Si at the (213̄1) twin boundary in hcp Ru, solute swapped for a Ru atom 1.4 Å from the plane of the boundary, one per 0.93 nm² of boundary area | r2SCAN (remark: this method missed its lab check) | segregation energy from substitutional solution in bulk ruthenium (negative when the solute is bound): -0.79 eV